Calculated properties

Within B2GP-PLYP-D3(BJ)//ωB97X-D3(BJ), the gas-phase dissociative electron attachment e⁻ + Ti(NH2)(NMe2) → Ti(NMe2) + NH2⁻ (remark: not checked against measurements; a structure keeps a stray imaginary mode; a ground state's spin is unsure) is found to have a thermochemical threshold at 0 K of 3.46 eV.

Within r2SCAN, an extra Cu atom in amorphous Ge2As3Se5 (mean over cells' lowest sites) (remark: not checked against measurements; a learned potential made the glass; the guest binds to a flaw of the glass in some cells; charge or spin leaves the guest in some cells) is found to have a (+/0) charge transition level above the VBM of 0.79 eV and a (0/−) charge transition level above the VBM of 0.92 eV.

Within r2SCAN, Ni on the Ta site in ditantalum carbide (P-3m1) (remark: not checked against measurements) is found to have a dissolution energy of Ni with elemental bulk Ni and Ta as reference states of 2.96 eV.

Within harmonic transition-state theory on rev-vdW-DF2, *SiBr4 → *SiBr3 + *Br on Mo3Si(110) (Si-terminated) (remark: this method missed its lab check on barriers; DFT didn't follow the whole path) is found to have a log₁₀ of the forward rate constant kf (s⁻¹) at 200 °C of 11.7, a log₁₀ of the forward rate constant kf (s⁻¹) at 300 °C of 11.9, a log₁₀ of the forward rate constant kf (s⁻¹) at 400 °C of 12.0, a log10 of the backward rate constant in site⁻¹ s⁻¹ at 300 °C and unit coverages of -2.7 and a log10 of the reaction probability per gas-surface collision at 300 °C of -0.1.

the gas-phase reaction Al(N(CH3)2)2Cp → Al(N(CH3)2)Cp + N(CH3)2 was studied in a collision-limit estimate on ωB97M(2)//PBE0-D3(BJ) with Lindemann falloff (remark: not checked against measurements), where its lg(k_upper / s⁻¹) at 300 °C, 100 Pa of N2 equals -12.5.

A pair made of antisite C on the Si sublattice and a Si vacancy defect in 4H-carborundum (P63mc) (4H polytype, charge -1, Cs symmetry, local vibrational mode: the 3rd highest of 3, mostly of atoms other than the defect's C, in a phonon gap) was studied in r2SCAN (remark: its lab check passed, but had no case like this; the ground state's spin is unsure), where its harmonic isotope shift ν(¹³C) − ν(¹²C) for substitution of the defect C atom equals -0.5 cm^-1.

Within r2SCAN+rVV10, SiHMe3 adsorbed on Si0.5Ge0.5(100)-(2×1), with one H on each dimer atom (molecular adsorbate, areal density 0.82 nm⁻²) (remark: one random arrangement of the alloy) is found to have a deformation energy of the substrate of 0.00 eV, an energy cost of distorting the adsorbate from its free geometry to its adsorbed geometry of 0.00 eV, an adsorbate-surface interaction energy relative to the deformed fragments of -0.31 eV and an E_ads,nl (nonlocal dispersion part of the adsorption energy) of -0.24 eV.

The reaction [C5H5N]* + Mo(CO)6 → [C5H5N]Mo(CO)5* + CO at a full inhibitor layer of pyridine (bound by pyridine → pyridine*; 0.9 per nm²) on amorphous Al2O3 surface with an OH density of 7.2 nm⁻² (cell footprint 1.11 nm², gas pressure set to 10 Pa) was studied in transition-state theory on optB88-vdW//r2SCAN+rVV10 (remark: not checked against measurements; a product has no bond to the surface, and might desorb; from a constrained structure, not a true saddle; one patch of a glass that a learned potential made; other bonds change too; the slab has a lower form; with estimated vibrations), where its log10 of the net rate per site in s⁻¹ at 150 °C, for this reaction in the absence of competing ones equals -17.0, its log10 of the net rate per site in s⁻¹ at 250 °C, for this reaction in the absence of competing ones equals -13.8 and its log10 of the net rate per site in s⁻¹ at 350 °C, for this reaction in the absence of competing ones equals -11.6.